Computed values

otherwise H-covered Si(001)-2×1 with unrebonded SB steps, reaction Ge2H6(g) → GeH3* + GeH3* (dissociative adsorption) at two neighbouring atoms of a step's edge (bare Si and bare Si), 4.73 nm² cell / HSE06-D3(BJ)//r²SCAN+rVV10 (remark: not checked against measurements) / binding energy before reaction (negative if bound): -0.61 eV / E(product) − E(separated reactants): -2.74 eV
hydroxylated hexagonal La2O3(0001) (10.0 OH nm⁻²), reaction O-La(C5H5)2* + H2O → O-La(C5H5)(OH)* + CpH (co-reactant's ligand exchange; following O-H* + LaCp3 → O-La(C5H5)2* + CpH; the grafted La is bonded to one O and two OH of the surface), 1.20 nm² cell / r²SCAN+rVV10 (remark: not checked against measurements; the reference surface relaxed to a lower form; the surface rearranged as it relaxed) / binding energy before reaction (negative if bound): -1.03 eV / energy change on going from the separated reactants to the separated products: 0.20 eV / reaction energy ΔE, separated reactants → adsorbed products (before desorption): -0.41 eV / energy cost of desorbing the gaseous product from the surface: 0.62 eV
α-AlF3(01-12) with one extra AlF3 formula unit, ligand transfer F* + Al(CH3)3 → CH3* + AlF(CH3)2, which hands CH3 to the added Al atom (originally bonded to 5 F; already with 2 CH3 in place of as many F), 1.92 nm² cell / ωB97M-V//r²SCAN+rVV10 (remark: not checked against measurements) / initial-state adsorption energy E_ads (negative values indicate binding): -1.93 eV / reaction energy ΔE = E(separated products) − E(separated reactants), lowest-energy surface structure found: 0.83 eV
α-cristobalite SiO2(101) with 4.9 single silanols per nm², reaction Ge-O-H* + TiCl4 → Ge-O-TiCl3* + HCl (next cycle's ligand exchange; following O-H* + GeCl4 → O-GeCl3* + HCl and then O-GeCl3* + H2O → O-GeCl2(OH)* + HCl and then O-GeCl2(OH)* + H2O → O-GeCl(OH)2* + HCl and then O-GeCl(OH)2* + H2O → O-Ge(OH)3* + HCl; the grafted Ge is bonded to one O of the surface), 1.63 nm² cell / r²SCAN+rVV10 (remark: not checked against measurements) / initial-state adsorption energy ΔE_ads (negative if energetically favourable): -0.82 eV / final-state energy with the by-product desorbed, referenced to the isolated reactants: -0.25 eV / ΔE (separated reactants → adsorbed products, before desorption): -0.77 eV / ΔE for desorption of the volatile product: 0.52 eV
β-phase ZrF4(-111), ligand transfer F* + HCOOH → HCOO* + HF, which hands HCOO to a top Zr atom (originally bonded to 6 F), 1.80 nm² cell / r²SCAN+rVV10 (remark: not checked against measurements) / initial-state adsorption energy E_ads (negative values indicate binding): -1.28 eV / reaction energy before product desorption, relative to the separated reactants: 0.26 eV / reaction energy ΔE = E(separated products) − E(separated reactants), lowest-energy surface structure found: 0.06 eV
diamond(100)-(2×1):H, one H per dimer carbon atom, etch step (*C)2(*CH)CH + CF3(g) → (*C)2(*CH)C• + CHF3(g) (CF3• taking H), 1.01 nm² cell / RPBE//r²SCAN+rVV10 (remark: not checked against measurements) / binding energy of the reactant to the surface (negative if bound): 0.09 eV / ΣE(isolated products) − ΣE(isolated reactants): -0.10 eV / energy of the adsorbed products relative to the separated reactants: -0.08 eV / energy required to desorb the volatile reaction product: -0.02 eV
clean niobium (110) surface, reaction Ti(NMe2)4 → Ti(NMe2)3* + NMe2* (dissociative adsorption), 1.23 nm² cell / RPBE//r²SCAN+rVV10 (remark: not checked against measurements; its electronic state is in doubt) / binding energy before reaction (negative if bound): 0.27 eV / E(product) − E(separated reactants): 0.66 eV
NH2/H-terminated GaN(10-10) (one NH2 per surface Ga, one H per surface N), reaction N-GaCl2* + NH3 → N-GaCl(NH2)* + HCl (co-reactant's ligand exchange; following N-H* + GaCl3 → N-GaCl2* + HCl; the grafted Ga is bonded to one N and one NH2 of the surface), 0.99 nm² cell / RPBE//r²SCAN+rVV10 (remark: not checked against measurements) / initial-state adsorption energy ΔE_ads (negative if energetically favourable): -0.06 eV / final-state energy with the by-product desorbed, referenced to the isolated reactants: 1.02 eV / reaction energy ΔE at the best site sampled, with reactants and products at infinite separation: 0.97 eV / ΔE (separated reactants → adsorbed products, before desorption): 0.18 eV / ΔE for desorption of the volatile product: 0.84 eV
fluorine-passivated α-Al2O3(0001) with 10.2 fluorine atoms per nm², ligand transfer F* + CCl4 → Cl* + CFCl3, which hands Cl to a top Al atom (originally bonded to 2 O and 2 F), 1.37 nm² cell / HSE06-D3(BJ)//r²SCAN+rVV10 (remark: not checked against measurements; the starting site has a lower form) / initial-state adsorption energy E_ads (negative values indicate binding): -0.40 eV / energy change of reaction, separated reactants to products after desorption: -0.10 eV / reaction energy before product desorption, relative to the separated reactants: -0.42 eV / desorption energy of the gaseous reaction product: 0.32 eV
β-Si3N4(0001) with 6.0 × 10¹⁴ NH2/cm² and 6.0 × 10¹⁴ NH/cm², etch step (*N)2(*NH)SiCl + HF(g) → (*N)(*NH)SiClF + *NH (HF breaking the Si-N back bond (to *N)), 1.50 nm² cell / HSE06-D3(BJ)//r²SCAN+rVV10 with a CCSD(T) cluster correction (remark: not checked against measurements) / binding energy of the reactant to the surface (negative if bound): -0.75 eV / energy change on forming the product from the separated reactants: 0.30 eV
clean wurtzite ZnO(10-10) surface, etch step CH2F2(g) → CH2F (on 1 O and 1 Zn) + F (on 1 Zn), with the surface's Zn-O formed, and Zn-O parted (CH2F2 breaking its C-F bond), 1.34 nm² cell / HSE06-D3(BJ)//r²SCAN+rVV10 (remark: not checked against measurements) / binding energy of the reactant to the surface (negative if bound): -0.56 eV / energy change on forming the product from the separated reactants: -1.48 eV
bixbyite-structure Y2O3(111) surface hydroxylated with 3.1 bridge-bonded OH per nm², reaction O-H* + ZnEt2 → O-ZnEt* + C2H6 (first ligand exchange), 1.94 nm² cell / r²SCAN+rVV10 (remark: not checked against measurements) / binding energy before reaction (negative if bound): -1.45 eV / energy change on going from the separated reactants to the separated products: -1.28 eV / reaction energy ΔE, separated reactants → adsorbed products (before desorption): -1.51 eV / energy cost of desorbing the gaseous product from the surface: 0.23 eV
clean (001) surface of germanium with 2×1 periodicity, reaction B(CH3)3(g) → B(CH3)2* + CH3* (dissociative adsorption; the two halves go to the two atoms of one dimer) at whichever two nearby dimer atoms give the lowest path (bare Ge and bare Ge), 2.56 nm² cell / HSE06-D3(BJ)//r²SCAN+rVV10 (remark: not checked against measurements) / binding energy before reaction (negative if bound): -0.57 eV / E(product) − E(separated reactants): -1.27 eV
bare Ta(110), reaction GaMe3 → GaMe2* + Me* (dissociative adsorption), 1.23 nm² cell / RPBE//r²SCAN+rVV10 (remark: not checked against measurements) / binding energy before reaction (negative if bound): -0.63 eV / E(product) − E(separated reactants): -1.52 eV
zinc-blende ZnS(110), with one H2S for each top Zn, a third of them split into SH and H, reaction S-H* + Si2Cl6 → S-Si(SiCl3)Cl2* + HCl (first ligand exchange; SiCl3 = trichlorosilyl), 1.22 nm² cell / rev-vdW-DF2//r²SCAN+rVV10 (remark: not checked against measurements; the reference surface relaxed to a lower form) / binding energy before reaction (negative if bound): -0.43 eV / energy change on going from the separated reactants to the separated products: -0.09 eV / overall reaction energy at the best site found, separated reactants to separated products: -0.25 eV / reaction energy ΔE, separated reactants → adsorbed products (before desorption): -0.37 eV / energy cost of desorbing the gaseous product from the surface: 0.28 eV
fluorinated β-Ga2O3(010), with 11.6 F per nm², ligand transfer F* + B(NMe2)3 → NMe2* + BF(NMe2)2, which hands NMe2 to a top Ga atom (originally bonded to 3 F and 2 O), 1.37 nm² cell / r²SCAN+rVV10 (remark: not checked against measurements; the surface is metastable, as it has a lower form) / initial-state adsorption energy E_ads (negative values indicate binding): -1.38 eV / energy change of reaction, separated reactants to products after desorption: -1.16 eV / reaction energy before product desorption, relative to the separated reactants: -1.88 eV / desorption energy of the gaseous reaction product: 0.72 eV
bixbyite-structure In2O3(111) surface hydroxylated with 3.4 bridge-bonded OH per nm², reaction O-H* + InMe2Cl → O-InMeCl* + CH4 (first ligand exchange), 1.78 nm² cell / ωB97M-V//r²SCAN+rVV10 (remark: not checked against measurements) / binding energy before reaction (negative if bound): -2.21 eV / energy change on going from the separated reactants to the separated products: -2.09 eV / reaction energy ΔE, separated reactants → adsorbed products (before desorption): -2.21 eV / energy cost of desorbing the gaseous product from the surface: 0.12 eV
δ-ZnCl2(100), ligand transfer Cl* + Hacac → acac* + HCl, which hands acac to a top Zn atom (originally bonded to 4 Cl), 1.82 nm² cell / rev-vdW-DF2//r²SCAN+rVV10 (remark: not checked against measurements) / initial-state adsorption energy E_ads (negative values indicate binding): -0.62 eV / reaction energy before product desorption, relative to the separated reactants: 0.59 eV / reaction energy ΔE = E(separated products) − E(separated reactants), lowest-energy surface structure found: 0.43 eV
monoclinic HfO2(-111), bare, reaction H2S → SH* + H* (dissociative adsorption), 1.31 nm² cell / r²SCAN+rVV10 (remark: not checked against measurements) / initial-state adsorption energy ΔE_ads (negative if energetically favourable): -0.93 eV / E(product) − E(separated reactants): -1.35 eV / reaction energy referenced to the separated reactants, for the most favourable site found: -1.88 eV
GaF3 in the amorphous phase, ligand transfer F* + Si(CH3)4 → CH3* + SiF(CH3)3, which hands CH3 to a top Ga atom (originally bonded to 5 F), 1.39 nm² cell / r²SCAN+rVV10 (remark: not checked against measurements; one site of one small amorphous model) / initial-state adsorption energy E_ads (negative values indicate binding): -0.53 eV / reaction energy before product desorption, relative to the separated reactants: -1.01 eV / reaction energy ΔE = E(separated products) − E(separated reactants), lowest-energy surface structure found: -1.27 eV
clean (100) surface of TiN, etch step CH3Cl(g) → CH3 (on 1 Ti) + Cl (on 1 Ti) (CH3Cl breaking its C-Cl bond), 1.16 nm² cell / RPBE//r²SCAN+rVV10 (remark: not checked against measurements; its electronic state is in doubt) / initial-state adsorption energy E_ads (negative values indicate binding): 0.13 eV / energy of the product relative to the separated reactants: -1.22 eV
bare monoclinic WO3(001), etch step CCl4(g) → CCl3 (near the surface, with no covalent bond to it) + Cl (on 1 W), where the CCl3 is held as a cation (CCl4 breaking its C-Cl bond), 1.08 nm² cell / RPBE//r²SCAN+rVV10 (remark: not checked against measurements) / initial-state adsorption energy E_ads (negative values indicate binding): 0.54 eV / energy of the product relative to the separated reactants: 1.63 eV
clean (100) surface of NiO, ligand transfer O* + CCl4 → O-CCl3* + Cl*, which hands Cl to a top Ni atom (originally bonded to 5 O), 1.38 nm² cell / HSE06-D3(BJ)//r²SCAN+rVV10 (remark: not checked against measurements) / initial-state adsorption energy E_ads (negative values indicate binding): -0.74 eV / energy of reaction at the most stable site found, referenced to the separated reactants: -1.62 eV
mixed-dimer GaP(001)-(2×4) surface, otherwise clean, reaction AsH3(g) + Cl* → AsH2* + HCl(g) (exchange with a surface group; the molecule's H atom bonds to the surface group's Cl atom, and the rest of the molecule stays on the surface) at a surface Ga atom, a neighbouring P bears H, 2.36 nm² cell / r²SCAN+rVV10 (remark: not checked against measurements; includes a rearrangement of the surface; that state lies past the path's highest saddle) / initial-state adsorption energy ΔE_ads (negative if energetically favourable): -0.94 eV